{"formula": "Br6H16HgN4", "sg": "P4/mnc, No. 128", "xc": "r2SCAN+rVV10", "field gradient Vzz (Hg) [×10²¹ V/m²]": -38.5, "field gradient's asymmetry (Hg)": 0.00, "quadrupole coupling size (Hg) [MHz]": 361, "highest NQR line (Hg) [MHz]": 180}
{"formula": "AuCa2Ga3Pt4", "sg": "P-4m2, No. 115", "xc": "DFT (r2SCAN)", "field gradient Vzz (Au) [×10²¹ V/m²]": -3.09, "field gradient's asymmetry (Au)": 0.00}
{"formula": "HfIrNiZn", "sg": "I-4m2, No. 119", "xc": "DFT (r2SCAN)", "field gradient Vzz (Hf) [×10²¹ V/m²]": -3.42, "quadrupole coupling size (Hf) [MHz]": 278, "highest NQR line (Hf) [MHz]": 59.7}
{"formula": "BIr2Mg2", "sg": "Cmmm, No. 65", "xc": "DFT (r2SCAN)", "field gradient Vzz (Ir) [×10²¹ V/m²]": 22.4, "field gradient's asymmetry (Ir)": 0.78}
{"formula": "AuC2Hf4", "sg": "Cmcm, No. 63", "xc": "DFT (r2SCAN)", "field gradient Vzz (Au) [×10²¹ V/m²]": 30.0, "field gradient's asymmetry (Au)": 0.71, "quadrupole coupling size (Au) [MHz]": 397, "highest NQR line (Au) [MHz]": 214}
{"formula": "Tl2Hg3Se4", "sg": "C2/c", "xc": "r2SCAN+rVV10", "field gradient Vzz (Tl) [×10²¹ V/m²]": 9.50}
{"formula": "NpSr2Te4", "sg": "Pbam, No. 55", "xc": "r2SCAN+rVV10", "field gradient Vzz (Sr) [×10²¹ V/m²]": 3.02, "field gradient's asymmetry (Sr)": 0.78}
{"formula": "Ir2MgY2", "sg": "Immm, No. 71", "xc": "DFT (r2SCAN)", "field gradient Vzz (Ir) [×10²¹ V/m²]": -31.2, "field gradient's asymmetry (Ir)": 0.29, "quadrupole coupling size (Ir) [MHz]": 615, "highest NQR line (Ir) [MHz]": 312}
{"formula": "Pt2Rh3V3", "sg": "Pmmm, No. 47", "xc": "DFT (r2SCAN)", "field gradient Vzz (Pt) [×10²¹ V/m²]": -4.75, "field gradient's asymmetry (Pt)": 0.69}
{"formula": "BaLaAuTeSe2", "sg": "Cmcm", "xc": "r2SCAN+rVV10", "field gradient Vzz (Au) [×10²¹ V/m²]": 5.61, "field gradient's asymmetry (Au)": 0.77, "quadrupole coupling size (Au) [MHz]": 74.2, "highest NQR line (Au) [MHz]": 40.6}
{"formula": "C2H12Br4HgN2O", "sg": "P2_1/m, No. 11", "xc": "r2SCAN+rVV10", "field gradient Vzz (Hg) [×10²¹ V/m²]": -14.2, "field gradient's asymmetry (Hg)": 0.77}
{"formula": "LaY", "sg": "Pmmn", "xc": "DFT (r2SCAN)", "field gradient Vzz (La) [×10²¹ V/m²]": -6.39, "field gradient's asymmetry (La)": 0.25, "quadrupole coupling size (La) [MHz]": 31.8, "highest NQR line (La) [MHz]": 6.78, "field gradient Vzz (Y) [×10²¹ V/m²]": -2.07, "field gradient's asymmetry (Y)": 0.19}
{"formula": "La4Al2S", "sg": "C2/m", "xc": "DFT (r2SCAN)", "field gradient Vzz (Al) [×10²¹ V/m²]": -0.67, "field gradient's asymmetry (Al)": 1, "quadrupole coupling size (Al) [MHz]": 2.37, "highest NQR line (Al) [MHz]": 0.628, "field gradient Vzz (S) [×10²¹ V/m²]": 0.46, "field gradient's asymmetry (S)": 0.22}
{"formula": "AuCuO4Zn", "sg": "Imma, No. 74", "xc": "r2SCAN+U", "field gradient Vzz (Au) [×10²¹ V/m²]": -9.78, "field gradient's asymmetry (Au)": 0.16, "quadrupole coupling size (Au) [MHz]": 129, "highest NQR line (Au) [MHz]": 65.0}
{"formula": "AuIn2Pd9", "sg": "P4/mmm, No. 123", "xc": "DFT (r2SCAN)", "field gradient Vzz (Au) [×10²¹ V/m²]": 1.27, "field gradient's asymmetry (Au)": 0.00, "quadrupole coupling size (Au) [MHz]": 16.9, "highest NQR line (Au) [MHz]": 8.43}
{"formula": "CoMo2Pt", "sg": "Pmmm, No. 47", "xc": "DFT (r2SCAN)", "field gradient Vzz (Co) [×10²¹ V/m²]": -0.95, "field gradient's asymmetry (Co)": 1, "field gradient Vzz (Pt) [×10²¹ V/m²]": 5.41, "field gradient's asymmetry (Pt)": 0.63}
{"formula": "Au2Ga3Sr2", "sg": "C2/m, No. 12", "xc": "DFT (r2SCAN)", "field gradient Vzz (Au) [×10²¹ V/m²]": 23.4, "field gradient's asymmetry (Au)": 1}
{"formula": "Br2HgPb", "sg": "R-3m, No. 166", "xc": "r2SCAN+rVV10", "field gradient Vzz (Hg) [×10²¹ V/m²]": -0.66, "field gradient's asymmetry (Hg)": 0.00, "quadrupole coupling size (Hg) [MHz]": 6.14, "highest NQR line (Hg) [MHz]": 3.07}
{"formula": "AsFIrLa", "sg": "P4/nmm, No. 129", "xc": "DFT (r2SCAN)", "field gradient Vzz (Ir) [×10²¹ V/m²]": -8.52, "field gradient's asymmetry (Ir)": 0.00}
{"formula": "AuCu2PtTi2Zn2", "sg": "P-4m2, No. 115", "xc": "DFT (r2SCAN)", "field gradient Vzz (Pt) [×10²¹ V/m²]": -0.28, "field gradient's asymmetry (Pt)": 0.00}
{"formula": "Mg3PtY4", "sg": "P4/mmm, No. 123", "xc": "DFT (r2SCAN)", "field gradient Vzz (Pt) [×10²¹ V/m²]": -12.7, "field gradient's asymmetry (Pt)": 0.00}
{"formula": "Mg8Pt2Sn", "sg": "C2/m", "xc": "DFT (r2SCAN)", "field gradient Vzz (Pt) [×10²¹ V/m²]": -4.57, "field gradient's asymmetry (Pt)": 0.88}
{"formula": "Ba2Ag3Au", "sg": "Fmmm", "xc": "DFT (r2SCAN)", "field gradient Vzz (Au) [×10²¹ V/m²]": 22.3, "field gradient's asymmetry (Au)": 0.02, "quadrupole coupling size (Au) [MHz]": 294, "highest NQR line (Au) [MHz]": 147}
{"formula": "NiIr", "sg": "Pnma", "xc": "DFT (r2SCAN)", "field gradient Vzz (Ir) [×10²¹ V/m²]": 2.69, "field gradient's asymmetry (Ir)": 0.61}
{"formula": "Au2Pd8S", "sg": "P-1, No. 2", "xc": "DFT (r2SCAN)", "field gradient Vzz (Au) [×10²¹ V/m²]": 2.31, "field gradient's asymmetry (Au)": 0.51, "quadrupole coupling size (Au) [MHz]": 30.5, "highest NQR line (Au) [MHz]": 15.9}
{"formula": "H6IrLiTl2", "sg": "P-3m1, No. 164", "xc": "DFT (r2SCAN)", "field gradient Vzz (Ir) [×10²¹ V/m²]": -8.29, "field gradient's asymmetry (Ir)": 0.00}
{"formula": "IrNd3O7", "sg": "Pm, No. 6", "xc": "DFT (r2SCAN)", "field gradient Vzz (Ir) [×10²¹ V/m²]": 24.3, "field gradient's asymmetry (Ir)": 0.92, "quadrupole coupling size (Ir) [MHz]": 480, "highest NQR line (Ir) [MHz]": 271}
{"formula": "AuPRbS2Se", "sg": "C2/m, No. 12", "xc": "r2SCAN+rVV10", "field gradient Vzz (Au) [×10²¹ V/m²]": -51.8, "field gradient's asymmetry (Au)": 0.12}
{"formula": "Ir2ZrIn", "sg": "Pmmm", "xc": "DFT (r2SCAN)", "field gradient Vzz (In) [×10²¹ V/m²]": -5.35}
{"formula": "AuHfPt2", "sg": "P4/mmm, No. 123", "xc": "DFT (r2SCAN)", "field gradient Vzz (Au) [×10²¹ V/m²]": 19.5, "field gradient's asymmetry (Au)": 0.00, "quadrupole coupling size (Au) [MHz]": 257, "highest NQR line (Au) [MHz]": 129}
{"formula": "MgAuAl4Ge2", "sg": "R-3m", "xc": "DFT (r2SCAN)", "field gradient Vzz (Au) [×10²¹ V/m²]": -3.62, "field gradient's asymmetry (Au)": 0.00}
{"formula": "Cl8Li2OsPb", "sg": "P-1, No. 2", "xc": "r2SCAN+rVV10", "field gradient Vzz (Os) [×10²¹ V/m²]": 26.4, "field gradient's asymmetry (Os)": 0.76, "quadrupole coupling size (Os) [MHz]": 548, "highest NQR line (Os) [MHz]": 299}